At the r2SCAN level, CsSbO₃ (#148) shows an incompressibility of 30 GPa. At the r2SCAN level, Cs₂Mg₃H₈ (#12) shows an incompressibility of 25 GPa. At the r2SCAN+rVV10 level, AgAs3 (I-42d) shows an incompressibility of 64 GPa. In experiments on Ge (P43212), the bulk modulus is 76 GPa (Ge-III, st12, pressure derivative fixed at 5, compression). According to r2SCAN, ST12 germanium has an incompressibility of 63 GPa. According to r2SCAN, Sc₂Fe (#2) has an incompressibility of 68 GPa. According to r2SCAN+rVV10, CuGeP (Cc) has an incompressibility of 82 GPa. At the r2SCAN level, Cr₄HfTe₅ (#187) shows an incompressibility of 68 GPa. At the r2SCAN level, MgInGaO₄ (#160) shows an incompressibility of 169 GPa. According to r2SCAN+U, CuCdO₂ (#14) has an incompressibility of 144 GPa. According to r2SCAN, Cr₂GeB (#194) has an incompressibility of 152 GPa. According to r2SCAN+rVV10, MgTe (P63/mmc) has an incompressibility of 41 GPa. According to r2SCAN+rVV10, Ba₂Sr₄PbBiON (#47) has an incompressibility of 45 GPa.